With TASK on r2SCAN geometries, we obtain for InAlP2 (P-4m2) with C on 12.5% of the Al sites (1.4×10²¹ cm⁻³) (ordered alloy, periodic array of neutral dopants, at the undoped r2SCAN lattice, site symmetry m, no spin-orbit coupling) (remark: not checked against measurements; another form is close in energy, and other methods may prefer it; the valence band edge is ill-defined) a calculated band centre of the minority-spin C p impurity band in the band gap above the VBM of 1.71 eV, a calculated E_min − E_VBM of the minority-spin C p in-gap band of 1.62 eV, a calculated highest energy of the minority-spin C p-like gap state above the top of the valence band of 1.79 eV, a filling fraction of the minority-spin C p state in the bandgap of 0.0 % and a share on C of the minority-spin C p level in the gap of 34 %.